Calculated properties

| Crystal | Symmetry | Functional | D(E) averaged from about 0.4 eV below to about 0.4 eV above EF [states/eV per atom] |
|---|---|---|---|
| TiNbS | No. 129 | r2SCAN+SOC | 0.589 |
| Sc3Ru2Au | No. 123 | HSEsol | 0.315 |